formula; space group; case; theory; result
MgNi4O8; R-3m; (0001) surface, on: anion; r²SCAN+U; adsorption energy of CH3 on an anion -0.57 eV
CeCuZnP2; P3m1; -; r2SCAN meta-GGA; energy of formation -0.9 eV per atom